Computed values

With r2SCAN ΔSCF on r2SCAN+rVV10 geometries, we obtain for a surface Cu atom (bonded to 9 Cu, and to Sc of the adsorbate; level with the adsorbate-free surface's top heavy atom) beside intact adsorbed ScCp3 on bare Cu(111) (coverage 1.14 per nm²) (remark: its lab check passed, but had no case like this; partly dissociated, with a bond stretched by over 18%) a Cu 2p3/2 BE (vs. EF, one-point calibration to experiment) of 932.64 eV, a Cu 2p3/2 CLS relative to the substrate component of -0.16 eV, a Cu 2p3/2 core-level shift excluding final-state screening, relative to the same line of the substrate of -0.18 eV and a final-state contribution to the Cu 2p3/2 core-level shift relative to the substrate peak of 0.02 eV. Calculations on the reaction HI(g) → I(surface) + 1/2 H2(g) on initially bare Si(111), with adatoms and rest atoms (2×2), after adsorbing 11.7 I per nm² (1.53 nm² cell) with RPBE//r2SCAN+rVV10 (remark: r2SCAN+rVV10 missed its lab check on metals; a rebuilt layer, which a real surface needn't reach) yield a ΔEr averaged over coverage from 0 to this value of -0.66 eV. Calculations on the reaction In* + CH3OH(g) → In(OCH3)* + H* (on O) at a top In atom (originally bonded to 5 O) on clean (111) surface of bixbyite In2O3 (1.78 nm² supercell) with HSE06-D3(BJ)//r2SCAN+rVV10 (remark: not checked against measurements; a state may be metastable) yield a reaction energy ΔE for taking up the ligand of -1.45 eV. Calculations on B on Al's site next to Ca on Al's site in wurtzite AlN (P63mc) (charge -1) with r2SCAN (remark: such values missed their lab check, which had only other elements) yield an Al 2p XPS binding energy shift from the pristine host (initial-state approximation, one atom 2.5 Å away from the defect center) of -0.40 eV, an Al 2p XPS binding energy shift from the pristine host (initial-state approximation, one atom 2.6 Å away from the defect center) of -0.39 eV, an initial-state EB(defective) − EB(pristine) for Al 2p, averaged over 2 atoms 3.0 Å from the defect center of -1.10 eV, an initial-state EB(defective) − EB(pristine) for Al 2p, averaged over 2 atoms 3.8 Å from the defect center of -0.20 eV, an Al 2p XPS binding energy shift from the pristine host (initial-state approximation, one atom 4.2 Å away from the defect center) of -0.22 eV and an Al 2p XPS binding energy shift from the pristine host (initial-state approximation, one atom 4.4 Å away from the defect center) of -0.73 eV.